Calculated properties

[LDA] CsPbBr3 (space group I4/mcm), (100) surface, 15.9 Å film: surface energy = 0.18 J/m²
[PBE] rhombohedral CuInSSe (space group R3m, rhombohedral), (11-20) surface, 6.0 Å slab: surface energy = 0.30 J/m²
[LDA] VMoN2 (space group P-3m1), (10-10) surface, 4.9 Å film (remark: doubtful: it includes the strain energy of another functional's geometry): surface energy = 2.48 J/m²
[MACE-MPA-0 (machine-learned potential)] trigonal NiAl2 intermetallic (space group P-3m1, trigonal), (10-10) surface, 12.0 Å slab: surface energy = 1.12 J/m²
[PET-MAD-S 1.6 (machine-learned potential)] tetragonal Sc2CN (space group P4/mmm, tetragonal), (110) surface, 11.5 Å slab: surface energy = 1.45 J/m²
[SevenNet-0 (machine-learned potential)] monoclinic AuIn4 intermetallic (space group C2/m, monoclinic), (100) surface, 6.0 Å slab: surface energy = 0.26 J/m²
[r²SCAN] cubic niobium nickel silicide (NbNiSi) (space group F-43m, cubic), (110) surface, 4.0 Å slab (remark: doubtful: it includes the strain energy of another functional's geometry): surface energy = 2.13 J/m²
[PBEsol] MgZnO2 (space group C2/m), (010) surface, 6.0 Å film: surface energy = 1.85 J/m²
[PBEsol] α-cristobalite GeO2 (space group P4_12_12, tetragonal), (001) surface, 10.8 Å slab: surface energy = 1.54 J/m²
[PBEsol] rhombohedral YOF, (0001) surface, 6.3 Å slab: surface energy = 1.08 J/m²
[PBE] trigonal SrGaSiH (space group P3m1, trigonal), (11-20) surface, 6.3 Å slab: surface energy = 0.81 J/m²
[PBEsol] rhombohedral V2CO (space group R-3m, rhombohedral), (11-20) surface, 5.9 Å slab: surface energy = 2.55 J/m²
[PBEsol] tetragonal Fe2Co3Ga intermetallic (space group P4/mmm, tetragonal), (110) surface, 4.0 Å slab: surface energy = 2.24 J/m²
[LDA] tetragonal CuAsN2 (space group I-42d, tetragonal), (110) surface, 8.0 Å slab: surface energy = 1.18 J/m²
[PBE] hexagonal FeSe (space group P6_3/mmc, hexagonal), (11-20) surface, 5.7 Å slab: surface energy = 0.61 J/m²
[PBE] Ru (space group Fm-3m), (001) surface, 20.7 Å film (remark: doubtful: it includes the strain energy of another functional's geometry): surface energy = 3.04 J/m²
[PET-MAD-S 1.6 (machine-learned potential)] Ta2VC3 (space group Immm), (001) surface, 18.3 Å film: surface energy = 3.61 J/m²
[PBE] In3GaN4 (space group Cm), (010) surface, 5.2 Å film: surface energy = 1.30 J/m²
[r²SCAN] rhombohedral TiNbRu4Al2 intermetallic (space group R-3m, rhombohedral), (11-20) surface, 8.6 Å slab (remark: doubtful: it includes the strain energy of another functional's geometry): surface energy = 2.65 J/m²
[PBEsol] hexagonal Ni3Sn, (0001) surface, 4.2 Å slab: surface energy = 1.63 J/m²
[SevenNet-0+D3(BJ) (machine-learned potential)] trigonal Te (space group P3_121, trigonal), (0001) surface, 15.9 Å slab (remark: doubtful): surface energy = 0.37 J/m²
[CHGNet 0.3.0 (machine-learned potential)] α-quartz SiO2 (space group P3_221, trigonal), (0001) surface, 7.4 Å slab: surface energy = 2.15 J/m² [experiment: SiO2 (quartz, P3121): mean surface energy 0.78 J/m² (powder)]
[PBEsol] hexagonal ScCd3 intermetallic (space group P6_3/mmc, hexagonal), (0001) surface, 12.0 Å slab: surface energy = 0.93 J/m²
[PET-MAD-S 1.6 (machine-learned potential)] B19 WIr (space group Pmma, orthorhombic), (100) surface, 11.1 Å slab: surface energy = 2.91 J/m²